Calculations on an In atom (bonded to 6 O; 3.92 Å from the defect) at an O vacancy (charge +2; the missing O was bonded to 1 In and 3 Zn; nearest metals Zn at 2.0 Å, In at 2.2 Å, Zn at 2.4 Å, Zn at 2.7 Å and Zn at 3.3 Å) in amorphous InGaZnO$_4$ with DFT-r2SCAN (remark: such values missed their lab check, which had only other elements; a learned potential made the glass; includes a lasting rearrangement of the glass) yield a ¹¹⁵In NMR quadrupolar coupling parameter C_Q of -123 MHz and a quadrupole asymmetry parameter η of 0.39.